{"formula": "monoclinic Rb₂BaCa₂HfO₆", "sg": "C2/m", "xc": "HSEsol", "calculated Eg^dir [eV]": 4.55, "theoretical density [g/cm^3]": 5.84, "energy relative to the most stable decomposition products [meV atom⁻¹]": 66}